Crystal & Symmetry & Theory & Result \\
\hline
monoclinic NaLiHgSe2 & C2/m & r2SCAN+rVV10 & field gradient's asymmetry (Li) 0.15 \\
MgHf2CoIr2Al2 & P-4m2 & r2SCAN & field gradient's asymmetry (Al) 0.11 \\
CoRh6Ir5 & Immm & r2SCAN & field gradient's asymmetry (Co) 0.19 \\
orthorhombic MgIr6Ga5 & Cmmm & r2SCAN & field gradient's asymmetry (Mg) 0.04 \\
orthorhombic KAuNpS3 & Cmcm & r2SCAN+rVV10 & field gradient's asymmetry (K) 0.54; field gradient Vzz (Au) -20.0 ×10²¹ V/m²; field gradient's asymmetry (Au) 0.26 \\
monoclinic PdPt6Cu5 & P2/m & r2SCAN & field gradient's asymmetry (Pd) 0.96 \\
orthorhombic Y2RhPtAl4 & Amm2 & r2SCAN & field gradient's asymmetry (Rh) 0.70; field gradient Vzz (Pt) 12.3 ×10²¹ V/m²; field gradient's asymmetry (Pt) 0.55 \\
monoclinic CrRh2Pt8 & C2/m & r2SCAN & field gradient's asymmetry (Rh) 0.69 \\
tetragonal HgBeSe2 & P-4m2 & r2SCAN & field gradient's asymmetry (Se) 0.03 \\
tetragonal Cr2NiIr & P4/mmm & r2SCAN & field gradient's asymmetry (Cr) 0.11 \\
monoclinic Fe4Rh2Pd2Pt & C2/m & r2SCAN & field gradient's asymmetry (Rh) 0.73 \\
monoclinic HfPd2Au6 & C2/m & r2SCAN & field gradient's asymmetry (Hf) 0.66 \\
orthorhombic Ca2Au3Al4Si2 & Cmmm & r2SCAN & field gradient's asymmetry (Si) 0.28 \\
NbMnIr6 & P-6m2 & r2SCAN & field gradient's asymmetry (Mn) 0.26 \\
orthorhombic Ti2NbPt3 & Imma & r2SCAN & field gradient's asymmetry (Nb) 0.19 \\
tetragonal Ni2Rh4IrPt & P4/mmm & r2SCAN & field gradient's asymmetry (Rh) 0.10; field gradient Vzz (Ir) -4.63 ×10²¹ V/m²; field gradient's asymmetry (Ir) 0.00; quadrupole coupling size (Ir) 91.4 MHz; highest NQR line (Ir) 45.7 MHz \\
orthorhombic ZrPd4Pt & Cmmm & r2SCAN & field gradient's asymmetry (Zr) 0.04; field gradient Vzz (Pt) -20.4 ×10²¹ V/m²; field gradient's asymmetry (Pt) 0.16 \\
triclinic Tl2HgBe2Cl6 & P-1 & r2SCAN+rVV10 & field gradient's asymmetry (Tl) 0.44; field gradient Vzz (Hg) 3.33 ×10²¹ V/m²; field gradient's asymmetry (Hg) 0.71; quadrupole coupling size (Hg) 31.1 MHz; highest NQR line (Hg) 16.8 MHz \\
orthorhombic GeS & Pmma & r2SCAN+rVV10 & field gradient's asymmetry (Ge) 0.26 \\
triclinic C16H18AuCl2NO2 & P-1 & r2SCAN+rVV10 & field gradient's asymmetry (N) 0.10; field gradient Vzz (Au) 40.7 ×10²¹ V/m²; field gradient's asymmetry (Au) 0.40 \\
orthorhombic Tl2Cu2GeTe4 & Fmm2 & r2SCAN+rVV10 & field gradient's asymmetry (Cu) 0.07 \\
tetragonal NpOS & P4/nmm & r2SCAN & field gradient's asymmetry (O) 0.07 \\
triclinic MnAu2(CN)8·8H2O & P-1 & r2SCAN+rVV10 & field gradient's asymmetry (Mn) 0.25 \\
monoclinic MnAuTe4 & P2/m & r2SCAN+rVV10 & field gradient's asymmetry (Mn) 0.16; field gradient Vzz (Au) 24.1 ×10²¹ V/m²; field gradient's asymmetry (Au) 0.36 \\
orthorhombic Pt2PdSi & Cmcm & r2SCAN & field gradient's asymmetry (Si) 0.21 \\
cubic Cs4SrHg3F12 & Im-3m & r2SCAN & field gradient's asymmetry (Hg) 0.00; quadrupole coupling size (Hg) 52.3 MHz; highest NQR line (Hg) 26.1 MHz \\
orthorhombic Cs2CoAuI6 & Fmmm & r2SCAN+U+rVV10 & field gradient's asymmetry (Cs) 0.14 \\
FePt9Sn2 & P4/mmm & r2SCAN & field gradient's asymmetry (Fe) 0.03 \\
hexagonal Ca6NiAs2 & P-62m & r2SCAN+rVV10 & field gradient's asymmetry (Ni) 0.11; field gradient's asymmetry (As) 0.04 \\
Ca3La2Pt4 & P21/c & r2SCAN & field gradient's asymmetry (La) 0.37 \\
CoRh2Ir & I4/mmm & r2SCAN & field gradient's asymmetry (Co) 0.16; field gradient's asymmetry (Rh) 0.19 \\
orthorhombic Sr2PdPtIn4 & Amm2 & r2SCAN & field gradient's asymmetry (Pd) 0.16; field gradient Vzz (Pt) 16.2 ×10²¹ V/m²; field gradient's asymmetry (Pt) 0.54 \\